First-principles data

compound  case  functional  remark  result
subsurface interstitial N under the Cu(100) surface  the most weakly bound atom of an adsorbed layer of 5.1 N atoms/nm² (3 per cell), with the others left on the surface, most stable site 2.15 to 4.3 Å deep  rev-vdW-DF2  -  greatest distance moved by a host atom under the combined influence of the cell's N atoms 0.46 Å; substrate distortion energy E<sub>dist</sub> per cell from all nitrogen atoms combined 0.82 eV
transition state for diffusion of H into the Si-terminated hexagonal MoSi2(10-11) surface  the most weakly bound atom of an adsorbed layer of 9.8 H atoms/nm² (7 per cell), with the others left on the surface, between its most stable site on the surface and that up to 2.15 Å deep  rev-vdW-DF2  -  greatest distance moved by a host atom under the combined influence of the cell's H atoms 0.41 Å; substrate distortion energy E<sub>dist</sub> per cell from all hydrogen atoms combined 1.41 eV
phosphorus atom adsorbed on the Si/Ti termination of Ti<sub>5</sub>Si<sub>3</sub>(0001)  2.1 P atoms/nm², most stable site  rev-vdW-DF2  -  Δr<sub>max</sub> (host atoms) 0.30 Å; host-lattice strain energy 0.25 eV
the transition state for diffusion of N into the Ni/Si-terminated NiSi(010) surface  axes b < a < c, the most weakly bound atom of an adsorbed layer of 5.2 N atoms/nm² (3 per cell), with the others left on the surface, between its most stable site on the surface and that up to 2.15 Å deep  rev-vdW-DF2  -  greatest distance moved by a host atom under the combined influence of the cell's N atoms 1.06 Å; substrate distortion energy E<sub>dist</sub> per cell from all nitrogen atoms combined 1.64 eV
H/Mo(111)  1.9 H atoms/nm², most stable site  rev-vdW-DF2  -  Δr<sub>max</sub> (host atoms) 0.05 Å; host-lattice strain energy 0.06 eV
atomic F on the Al-terminated θ-CuAl2(001) surface  1.4 F atoms/nm², most stable site  rev-vdW-DF2  not fully relaxed  Δr<sub>max</sub> (host atoms) 0.43 Å; host-lattice strain energy 0.15 eV
interstitial N in the subsurface of Si-terminated tetragonal WSi<sub>2</sub>(112)  the most weakly bound atom of an adsorbed layer of 4.8 N atoms/nm² (4 per cell), with the others left on the surface, most stable site 2.15 to 4.3 Å deep  rev-vdW-DF2  -  greatest distance moved by a host atom under the combined influence of the cell's N atoms 0.33 Å; substrate distortion energy E<sub>dist</sub> per cell from all nitrogen atoms combined 2.14 eV
saddle-point configuration for an inward O hop at the Ru(10-11) surface  1.5 O atoms/nm², between its most stable site up to 2.15 Å deep and that 2.15 to 4.3 Å deep  rev-vdW-DF2  -  Δr<sub>max</sub> (host atoms) 0.55 Å; host-lattice strain energy 2.27 eV
adatom of fluorine on the TaSi<sub>2</sub>(10-12) surface terminated by silicon atoms  the most weakly bound atom of an adsorbed layer of 9.8 F atoms/nm² (10 per cell), with the others left on the surface, most stable site  rev-vdW-DF2  the layer reconstructs the surface, and other reconstructions may be lower; metastable, as a structure with a displaced host atom lies lower  greatest distance moved by a host atom under the combined influence of the cell's F atoms 1.37 Å; substrate distortion energy E<sub>dist</sub> per cell from all fluorine atoms combined 3.64 eV
subsurface O_i in ZrSi<sub>2</sub>(021) (Si termination)  axes c < a < b, the most weakly bound atom of an adsorbed layer of 4.9 O atoms/nm² (3 per cell), with the others left on the surface, most stable site 2.58 to 5.16 Å deep  rev-vdW-DF2  -  greatest distance moved by a host atom under the combined influence of the cell's O atoms 0.71 Å; substrate distortion energy E<sub>dist</sub> per cell from all oxygen atoms combined 1.90 eV
atomic S on the Ni-terminated δ-Ni2Si(100) surface  axes b < a < c, 1.9 S atoms/nm², most stable site  rev-vdW-DF2  -  Δr<sub>max</sub> (host atoms) 0.25 Å; host-lattice strain energy 0.21 eV
subsurface interstitial F under the Pd(111) surface  the most weakly bound atom of an adsorbed layer of 5.0 F atoms/nm² (3 per cell), with the others left on the surface, most stable site 2.15 to 4.3 Å deep  rev-vdW-DF2  a host atom moved far off its site  greatest distance moved by a host atom under the combined influence of the cell's F atoms 1.46 Å; substrate distortion energy E<sub>dist</sub> per cell from all fluorine atoms combined 2.42 eV
adatom of phosphorus on the Mo<sub>3</sub>Si(110) surface terminated by silicon atoms  1.5 P atoms/nm², most stable site  rev-vdW-DF2  -  Δr<sub>max</sub> (host atoms) 0.08 Å; host-lattice strain energy 0.07 eV
saddle-point configuration for an inward C hop at the W(100) surface  1.2 C atoms/nm², between its most stable site up to 2.15 Å deep and that 2.15 to 4.3 Å deep  rev-vdW-DF2  -  Δr<sub>max</sub> (host atoms) 0.36 Å; host-lattice strain energy 2.12 eV
the transition state for diffusion of C into the Al-terminated γ-TiAl(110) surface  indices of the four-atom cell, 1.5 C atoms/nm², between its most stable site up to 2.15 Å deep and that 2.15 to 5 Å deep  rev-vdW-DF2  a whole plane shifted sideways, so it may depend on the slab's size  Δr<sub>max</sub> (host atoms) 0.60 Å; host-lattice strain energy 1.65 eV
subsurface F_i in PtSi(011) (Si termination)  axes b < a < c, the most weakly bound atom of an adsorbed layer of 5.1 F atoms/nm² (4 per cell), with the others left on the surface, most stable site up to 2.37 Å deep  rev-vdW-DF2  -  greatest distance moved by a host atom under the combined influence of the cell's F atoms 1.02 Å; substrate distortion energy E<sub>dist</sub> per cell from all fluorine atoms combined 1.48 eV
subsurface interstitial O under the N-terminated ε-TaN(10-11) surface  1.2 O atoms/nm², most stable site 2.15 to 4.3 Å deep  rev-vdW-DF2  -  Δr<sub>max</sub> (host atoms) 0.11 Å; host-lattice strain energy 0.49 eV